formula & space group & system & method & remark & CBM effective mass [m_0] \\
\hline
SrO$_2$ & C2/c & sheared by +1.5% between the [010] and [001] axes & GGA-PBEsol & doubtful: the differences between the cells may be largely numerical noise or rounding & 1.01 \\
VCu$_3$O$_4$ & P$\bar{3}$m1 & keeping the Cu$_3$PO$_4$ lattice & rev-vdW-DF2 & - & 0.76 \\
ordered AlP$_{0.2}$Sb$_{0.8}$ & I$\bar{4}$ & - & SCAN & doubtful & 0.33 \\
AuKRbAs & P2$_1$/m & - & SOGGA & - & 0.33 \\
Se & P2$_1$ & - & TASK & - & 1.24 \\
ilmenite-type MgGeO$_3$ & - & uniaxial ε_[0001] = +1%, ε$_⊥$ = 0 & HSE & - & 0.35 \\
Ge$_4$SiC$_3$ & Pmm2 & - & rev-vdW-DF2 & doubtful: the gap is so narrow that the bands may be inverted & 0.25 \\
TaNbN2 & Imm2 & -1% biaxial strain in the (001) plane & vdW-DF2 & - & 0.50 \\
wurtz-kesterite ZnCu$_2$SiS$_4$ & - & -4.5% biaxial strain in (001), no Poisson relaxation & GGA-PBEsol & doubtful & 0.38 \\
C$_7$H$_8$O$_2$S & P$\bar{1}$ & - & rVV10 & - & 2.49 \\
TaLaSr$_2$O$_6$ & C2/m & -3% biaxial strain in (001), no Poisson relaxation & GGA-PBEsol & - & 0.73 \\
Pb$_6$STe$_5$ & C2/m & -1% biaxial strain parallel to (010) & r²SCAN & - & 0.15 \\
Li2CdSiS2Se2 & Cc & +1.5% biaxial strain in the (001) plane, other dimensions held & r²SCAN & - & 0.24 \\
NaBa4Ta3O12 & Im-3m & +3% shear strain between [110] and [001] & r²SCAN+rVV10 & doubtful: the result may have an error that comes from the set-up or the analysis & 0.81 \\
Ba2SrSn2O7 & I4/mmm & at 15 GPa & HSE & - & 0.38 \\
In2ScB2N5 & R3m & on the lattice of In2GaB2N5 & GGA-PBEsol & - & 0.28 \\
Ga$_4$In$_3$P$_6$As & Cm & -2.25% biaxial strain parallel to (100) & r²SCAN & doubtful & 0.20 \\
C11H12FIN4O3 & P1 & at 2 GPa & rVV10 & doubtful: two programs disagree under rVV10 & 1.68 \\
C$_8$H$_8$BrNO$_2$ & P2$_1$ & sheared by +2.25% between the [100] and [010] axes & r²SCAN+D3(BJ) & doubtful & 4.33 \\
TiCd$_6$O$_8$ & Fm$\bar{3}$m & - & HSE & - & 0.24 \\
C$_6$H$_9$N$_3$S$_2$ & P2$_1$ & +2.4% biaxial strain parallel to (001) & r²SCAN+D3(BJ)-ATM & - & 2.94 \\
C$_{13}$H$_{11}$Br$_2$N$_2$Sb & Cm & +0.8% biaxial strain parallel to (001) & GGA-PBEsol & doubtful & 3.48 \\
CsAu2P & I41/amd & - & SOGGA11 & - & 0.47 \\
NaPb4Ta3O12 & Im-3m & on the lattice of NaBa4Ta3O12 & HSE & - & 0.28 \\